Formula	Symmetry	System	Method	Remark	Result	experimental value
Nb1 O4 V1	P2_1/c, No. 14	spin-polarized, FM	GGA-PBEsol	-	DOS within ~0.4 eV of E_F 0.448 states/eV per atom; spin polarisation of the electronic states near the Fermi level 79.16 %; largest local spin magnetic moment μ_spin 1.364 μB	-
Mn1 O4 P1	Cmcm, No. 63	-	GGA-PBE	-	DOS within ~0.4 eV of E_F 0.134 states/eV per atom; spin polarisation of the electronic states near the Fermi level 99.90 %; largest local spin magnetic moment μ_spin 3.673 μB	-
Hf2 N8 Ti3 Zr3	P2/m, No. 10	-	PW91	-	DOS within ~0.4 eV of E_F 0.364 states/eV per atom	-
Co7 Si4	P-6m2, No. 187	spin-polarized, FM	r²SCAN	doubtful: the average over energy may be far from the value at the Fermi level itself, and can even change the other way	DOS within ~0.4 eV of E_F 0.824 states/eV per atom	-
Bi2 La1 Li1 O7	I-4m2, No. 119	-	LAK	doubtful	DOS within ~0.4 eV of E_F 0.068 states/eV per atom	-
Al3 C6 Zr4	P6_3/mmc, No. 194	+3.6% shear deformation between [0001] and [11-20]	GGA-PBEsol	-	DOS within ~0.4 eV of E_F 0.098 states/eV per atom; E_strain 8.718 meV/atom; shear stress σ_s 6.400 GPa	-
TiMoCo4	R-3m	-	r²SCAN	doubtful	DOS within ~0.4 eV of E_F 1.109 states/eV per atom; spin polarisation of the electronic states near the Fermi level -25.65 %; largest local spin magnetic moment μ_spin 1.748 μB	-
MnS2	Pa-3	-	RPBE	-	DOS within ~0.4 eV of E_F 0.384 states/eV per atom; spin polarisation of the electronic states near the Fermi level -92.15 %; largest local spin magnetic moment μ_spin 1.267 μB	MnS2 (pyrite, Pa-3): ordered moment = 5 μB (for Mn)
Na2 Nb3 S6 Te1	P-62m, No. 189	-	DFT-LDA	-	DOS within ~0.4 eV of E_F 0.340 states/eV per atom	-
As1 Fe1 Li1	P4/nmm, No. 129	-	GGA-PBE	-	DOS within ~0.4 eV of E_F 0.629 states/eV per atom; largest local spin magnetic moment μ_spin 0.422 μB	-
Cu1 Ge2 O6 Sn3	P4mm, No. 99	-	rSCAN	doubtful	DOS within ~0.4 eV of E_F 0.119 states/eV per atom; spin polarisation of the electronic states near the Fermi level -7.62 %	-
MoReS3Se	Pmm2	-0.8% uniaxial strain along [010]	optB88-vdW	-	DOS within ~0.4 eV of E_F 0.446 states/eV per atom	-
C1 Cr1 N1 Ti1	Pm, No. 6	-	r²SCAN	doubtful: two programs disagree under PBEsol	DOS within ~0.4 eV of E_F 0.171 states/eV per atom	-
Al6 Ni5 Pd1	C2/m, No. 12	-	vdW-DF	-	DOS within ~0.4 eV of E_F 0.429 states/eV per atom	-
PbGe2WO8	Cmm2	on the lattice of SnGe2WO8	GGA-PBEsol	-	DOS within ~0.4 eV of E_F 0.232 states/eV per atom	-
Pt2 S1 Se7 Ti2	P3m1, No. 156	-	PBE+D3(BJ)	-	DOS within ~0.4 eV of E_F 0.329 states/eV per atom	-
Si2CGe	P3m1	-	GGA-PBEsol	-	DOS within ~0.4 eV of E_F 0.185 states/eV per atom	-
ordered PbTe0.75S0.25	Cmmm, No. 65	in the unit cell of In4Te3S	GGA-PBE	-	DOS within ~0.4 eV of E_F 0.323 states/eV per atom	-
As1 Bi7 Te4	P3m1, No. 156	-	PBE+D3(BJ)	-	DOS within ~0.4 eV of E_F 0.469 states/eV per atom	-
ordered Hf0.2Zr0.8Se2	R-3m, No. 166	-	GGA-PBEsol	-	DOS within ~0.4 eV of E_F 0.356 states/eV per atom	-
C4 Hf3 W3 Zr2	P3m1, No. 156	-	BLYP	-	DOS within ~0.4 eV of E_F 0.657 states/eV per atom	-
N3 Nb1 Ta2	P-62m, No. 189	(0001) biaxial strain, ε = -1.5%	AM05	-	DOS within ~0.4 eV of E_F 0.073 states/eV per atom	-
Hf1 Ir2 Nb1 O8	C2/m, No. 12	-	GGA-PBEsol	-	DOS within ~0.4 eV of E_F 0.310 states/eV per atom; G_Hill 78.85 GPa; modulus of elasticity (Hill average) 215.2 GPa	-
Cr4 Fe1 Mg1 O8	Imm2, No. 44	+1.5% strain along the [100] axis, no transverse cell relaxation	GGA-PBE	doubtful	DOS within ~0.4 eV of E_F 0.213 states/eV per atom; spin polarisation of the electronic states near the Fermi level -99.11 %	-